Computed values

DFT-PBEsol run on α-cristobalite SiO2(101) with 2.4 OSiMe3 and 2.4 OH per nm², band of the rock of CH3 bonded to Si (mixed with the antisymmetric Si-C stretch of CH3 bonded to Si; motion of the slab's own bonds; the 3rd highest in wavenumber of 3 such; 9 modes per cell), 1.6 nm² cell (remark: such values missed their lab check in r2SCAN+rVV10; one of several forms of this termination; less sure, as it couples to atoms that were held) finished: intensity-weighted mean harmonic frequency = 659 cm^-1
r2SCAN+rVV10 run on β-phase Si₃N₄ (0001) surface with areal densities of 6.0 NH₂/nm² and 6.0 NH/nm², band of the less bonded N-H stretch of hydrogen-bonded NH2 bonded to Hf and Si (one mode per cell) at the reacting site after the step N-H* + HfI4 → N-HfI3* + HI, 1.5 nm² supercell (remark: such values missed their lab check in r2SCAN+rVV10; the product may have lower forms) finished: band position (harmonic approximation) = 3408 cm^-1, vibrational wavenumber in the harmonic approximation with hydrogen exchanged for deuterium = 2494 cm^-1
PBEsol at r2SCAN's lattice run on hexagonal La₂O₃ in P-3m1, #164, (Al_La + Vac_O) complex, charge -1, at a 4-fold site of O, C1 but nearly Cs symmetry, local vibrational mode: the highest of 2 (remark: its lab check passed, but had no case like this) finished: harmonic wavenumber ν̃ = 553 cm^-1
rev-vdW-DF2 run on bare Ir(111), band of the skeletal bend at N bonded to two C and two Ir (mixed with the skeletal bend at Ir bonded to 9 Ir and N; antisymmetric Ir-N stretch of N bonded to two C and two Ir; the 2nd highest in wavenumber of 3 such; one mode per cell) at the reacting site after the step Ti(NMe2)4 → Ti(NMe2)3* + NMe2*, 1.0 nm² cell (remark: such values missed their lab check in r2SCAN+rVV10; the product may have lower forms) finished: band position (harmonic approximation) = 409 cm^-1
rev-vdW-DF2 run on clean (110) surface of molybdenum, band of the antisymmetric C-H stretch of CH3 bonded to Si (2 modes per cell) at the reacting site before the step F* + SiMe3* → SiMe3F (earlier: SiMe3F dissociates at its bond to F), 1.1 nm² supercell (remark: such values missed their lab check in r2SCAN+rVV10) finished: intensity-weighted mean harmonic frequency = 3001 cm^-1
r2SCAN+rVV10 run on OH-terminated monoclinic HfO₂(001) (7.6 bridging OH nm⁻²), band of the O-H stretch of weakly hydrogen-bonded OH bonded to two Hf (the lower in wavenumber of 2 such; one mode per cell) at the reacting site after the step O-H* + (O)2HfCl2* → (O)3HfCl* + HCl (earlier: HfCl4 binds at O-H and loses Cl as HCl, then the grafted group loses Cl as HCl to another O-H; one surface proton had also moved), 1.1 nm² supercell (remark: such values missed their lab check in r2SCAN+rVV10; the product may have lower forms) finished: band position (harmonic approximation) = 3650 cm^-1, vibrational wavenumber in the harmonic approximation with hydrogen exchanged for deuterium = 2656 cm^-1
r2SCAN+rVV10 run on adsorbate-free Si(100) with tilted dimers in a p(2×2) arrangement, band of the rock of CH3 bonded to Si (mixed with the antisymmetric Si-C stretch of CH3 bonded to Si; the 3rd highest in wavenumber of 3 such; 2 modes per cell) at the reacting site after the step SiMe3Cl → SiMe3* + Cl*, 1.2 nm² supercell (remark: the product may have lower forms) finished: intensity-weighted mean harmonic frequency = 699 cm^-1, vibrational wavenumber in the harmonic approximation with hydrogen exchanged for deuterium = 545 cm^-1
DFT-r2SCAN run on hexagonal GaN, (B_Ga + Nᵢ) complex, charge +1, Cs symmetry, local vibrational mode: the 6th highest of 8, in a phonon gap (remark: its lab check passed, but had no case like this) finished: harmonic wavenumber ν̃ = 458 cm^-1, ν̃_harm (¹⁴N → ¹⁵N at the defect's N) = 457 cm^-1, harmonic LVM frequency for ¹⁰B instead of ¹¹B at the defect B site = 461 cm^-1
r2SCAN+rVV10 run on bare Ru(0001), band of the symmetric Ru-C stretch of CH2 bonded to three Ru (one mode per cell) at the reacting site after the step Me* → CH2* + H* (earlier: Me is adsorbed alone), 1.0 nm² cell (remark: such values missed their lab check in r2SCAN+rVV10; the product may have lower forms) finished: band position (harmonic approximation) = 549 cm^-1
r2SCAN+rVV10 run on hydroxylated α-Al₂O₃(0001) surface with 15.3 bridging OH groups per nm², loss peak (mostly the O-H stretch of OH bonded to two Al; the higher in wavenumber of 2 such) in the infrared difference spectrum (after less before, reacting groups only, field normal to the surface, 20 cm-1 line width) of the step O-H* + Si(nPr)Cl3 → O-Si(nPr)Cl2* + HCl, 1.4 nm² supercell (remark: such values missed their lab check in r2SCAN+rVV10; the product may have lower forms) finished: band position (harmonic approximation) = 3865 cm^-1
DFT-r2SCAN run on CuAu-I ordered InGaAs₂ in P-4m2, #115, (Si_In + Hᵢ) complex, In and Ga in alternate (001) planes (the real alloy is mostly random), charge 0, Cs symmetry, local vibrational mode: the 5th highest of 5 finished: harmonic wavenumber ν̃ = 376 cm^-1, ω_harm (defect ²⁸Si → ³⁰Si) = 365 cm^-1
RPBE at r2SCAN's lattice run on bixbyite In2O3 in Ia-3, Si on In's site next to interstitial O, charge +2, C1 symmetry, local vibrational mode: the highest of 5, mainly a stretch of O-O (remark: its lab check passed, but had no case like this) finished: harmonic wavenumber ν̃ = 932 cm^-1
PBEsol at r2SCAN's lattice run on HfZrO₄ in Pc, #7, (N_O + Sr_Hf) complex, polar orthorhombic phase, Hf and Zr in alternate (001) planes, charge +2, at a 3-fold site of O, C1 symmetry, local vibrational mode: the highest of 2 (remark: its lab check passed, but had no case like this) finished: harmonic wavenumber ν̃ = 1125 cm^-1
RPBE at r2SCAN's lattice run on rhombohedral LaAlO₃, (Hf_Al + Hᵢ) complex, charge 0, C1 symmetry, local vibrational mode: the 2nd highest of 3 found about its light atoms finished: harmonic wavenumber ν̃ = 1439 cm^-1
DFT-PBEsol run on uncovered TiN(100), band of the Ti-O stretch of O bonded to Mo and Ti (the lower in wavenumber of 2 such; one mode per cell) at the reacting site after the step MoO2Cl2 → MoO2Cl* + Cl*, 1.2 nm² supercell (remark: such values missed their lab check in r2SCAN+rVV10; the product may have lower forms) finished: band position (harmonic approximation) = 357 cm^-1
DFT-PBEsol run on amorphous InGaZnO4 with 6.9 OH per nm², band of the bend of OH bonded to Hf and In (the lower in wavenumber of 2 such; one mode per cell) at the reacting site before the step O-H* + O-HfCl3* → (O)2HfCl2* + HCl (earlier: HfCl4 binds at O-H and loses Cl as HCl), 1.2 nm² cell (remark: such values missed their lab check in r2SCAN+rVV10; one small patch, and a learned potential made the glass) finished: band position (harmonic approximation) = 961 cm^-1